WCu3 (space group Pm-3m), on the lattice of WRu3
functional: CHGNet 0.3.0 (machine-learned potential)
remark: without LO-TO splitting
top optical phonon: 151 cm⁻¹

Be2Mg2SeTe3 (space group R3m, #160)
functional: HSE
calculated band gap: 2.7 eV

ZnAlPO (space group Pca21, #29)
functional: AK13
calculated band gap: 2.6 eV

ZrTe2S6 (space group C2/m, #12)
functional: r2SCAN+D3(BJ)
lattice constant a: 12.06 Å
lattice constant b: 3.748 Å
lattice constant c: 10.60 Å
density: 4.079 g/cm³
mean distance to the nearest neighbour: 2.600 Å
β of the conventional cell: 113.7 °

BSe (space group Fmm2, #42)
functional: HSE
remark: doubtful: it includes the strain energy of another functional's geometry
energy of formation: -0.2 eV per atom

V3C2N (space group C2/m, #12)
functional: HSE03
volume: 9 Å³ per atom

MgTiF6 (space group Fm-3m)
functional: r2SCAN0
calculated smallest direct gap: 8.068 eV

TiNiCuZn (space group F-43m, #216)
functional: r2SCAN-L
energy of formation: -0.3 eV per atom